{"compound": "Fe4Co", "space_group": "No. 139", "method": "phonons alone in PBEsol, with the spins held in order, at 300 K", "electronic mean free path ℓ (300 K, phonon scattering only) [nm]": 18.1, "electron-phonon resistivity ρ_e-ph at T = 300 K [micro-ohm cm]": 7.11, "lab value": "Fe0.8Co0.2 (alloy, Im-3m): resistivity 19.34 μΩ cm (303 K)"}
{"compound": "Fe13Si3", "space_group": "No. 221", "method": "phonons alone in PBEsol, with the spins held in order, at 300 K", "electronic mean free path ℓ (300 K, phonon scattering only) [nm]": 4.4, "electron-phonon resistivity ρ_e-ph at T = 300 K [micro-ohm cm]": 30.82}
{"compound": "Ni5Ir", "space_group": "No. 12", "method": "phonons alone in PBEsol, with the spins held in order, at 300 K", "electronic mean free path ℓ (300 K, phonon scattering only) [nm]": 8.7, "electron-phonon resistivity ρ_e-ph at T = 300 K [micro-ohm cm]": 14.24}
{"compound": "MnIr2", "space_group": "Cm", "method": "phonons alone in PBEsol, with the spins held in order, at 300 K", "electronic mean free path ℓ (300 K, phonon scattering only) [nm]": 3.2, "electron-phonon resistivity ρ_e-ph at T = 300 K [micro-ohm cm]": 49.33}
{"compound": "Fe10Al6B", "space_group": "P-31m", "method": "phonons alone in PBEsol, with the spins held in order, at 300 K", "electronic mean free path ℓ (300 K, phonon scattering only) [nm]": 7.5, "electron-phonon resistivity ρ_e-ph at T = 300 K [micro-ohm cm]": 39.74}
{"compound": "D019 Fe3Ge", "space_group": "P63/mmc", "method": "phonons alone in PBEsol, with the spins held in order, at 300 K", "electronic mean free path ℓ (300 K, phonon scattering only) [nm]": 8.9, "electron-phonon resistivity ρ_e-ph at T = 300 K [micro-ohm cm]": 19.36}
{"compound": "hexagonal close-packed nickel", "method": "phonons alone in PBEsol, with the spins held in order, at 300 K", "electronic mean free path ℓ (300 K, phonon scattering only) [nm]": 57.4, "electron-phonon resistivity ρ_e-ph at T = 300 K [micro-ohm cm]": 2.35, "lab value": "Ni (fcc, Fm-3m): resistivity 6.99 μΩ cm"}
{"compound": "hexagonal Laves phase HfFe2", "method": "phonons alone in PBEsol, with the spins held in order, at 300 K", "electronic mean free path ℓ (300 K, phonon scattering only) [nm]": 3.7, "electron-phonon resistivity ρ_e-ph at T = 300 K [micro-ohm cm]": 48.90}
{"compound": "MnCo2Al4", "space_group": "No. 166", "method": "phonons alone in PBEsol, with the spins held in order, at 300 K", "electronic mean free path ℓ (300 K, phonon scattering only) [nm]": 10.4, "electron-phonon resistivity ρ_e-ph at T = 300 K [micro-ohm cm]": 15.67}
{"compound": "Mn2Ga2Ge", "space_group": "No. 12", "method": "phonons alone in PBEsol, with the spins held in order, at 300 K", "remark": "relaxed again to an a axis 7% shorter than its try's", "electronic mean free path ℓ (300 K, phonon scattering only) [nm]": 4.0, "electron-phonon resistivity ρ_e-ph at T = 300 K [micro-ohm cm]": 56.54}
{"compound": "Fe4Ni5", "space_group": "No. 139", "method": "phonons alone in PBEsol, with the spins held in order, at 300 K", "electronic mean free path ℓ (300 K, phonon scattering only) [nm]": 56.4, "electron-phonon resistivity ρ_e-ph at T = 300 K [micro-ohm cm]": 2.67}
{"compound": "MnFe2B4", "space_group": "No. 71", "method": "phonons alone in PBEsol, with the spins held in order, at 300 K", "electronic mean free path ℓ (300 K, phonon scattering only) [nm]": 2.3, "electron-phonon resistivity ρ_e-ph at T = 300 K [micro-ohm cm]": 77.20}
{"compound": "kagome Fe3Sn2", "method": "phonons alone in PBEsol, with the spins held in order, at 300 K", "electronic mean free path ℓ (300 K, phonon scattering only) [nm]": 5.0, "electron-phonon resistivity ρ_e-ph at T = 300 K [micro-ohm cm]": 51.86}
{"compound": "FePd8", "space_group": "No. 139", "method": "phonons alone in PBEsol, with the spins held in order, at 300 K", "electronic mean free path ℓ (300 K, phonon scattering only) [nm]": 26.3, "electron-phonon resistivity ρ_e-ph at T = 300 K [micro-ohm cm]": 6.04}
{"compound": "Mn2Fe3Al3", "space_group": "No. 71", "method": "phonons alone in PBEsol, with the spins held in order, at 300 K", "remark": "relaxed again to a c axis 9% shorter than its try's", "electronic mean free path ℓ (300 K, phonon scattering only) [nm]": 8.1, "electron-phonon resistivity ρ_e-ph at T = 300 K [micro-ohm cm]": 27.24}
{"compound": "Cu2MnTi3Se8", "space_group": "No. 166", "method": "phonons alone in PBEsol, with the spins held in order, at 300 K", "electronic mean free path ℓ (300 K, phonon scattering only) [nm]": 3.0, "electron-phonon resistivity ρ_e-ph at T = 300 K [micro-ohm cm]": 134.04}